Compound & Symmetry & System & Theory & Result \\
\hline
aluminum nitride (AlN) & - & Ga–S defect pair (Ga$_\text{Al}$–S$_\text{N}$) & HSE06 & (0/1+) defect level above the top of the valence band 5.18 eV; donor ionization energy (0/1+) 0.41 eV; acceptor ionization energy (1-/0) 5.29 eV; (1-/0) defect level below the bottom of the conduction band 0.31 eV \\
silver aluminum telluride (AgAlTe$_{2}$) & I$\bar{4}$2d & vacancy on the Ag sublattice & HSE06 & acceptor ionization energy (1-/0) 0.07 eV; (1-/0) defect level below the bottom of the conduction band 2.05 eV \\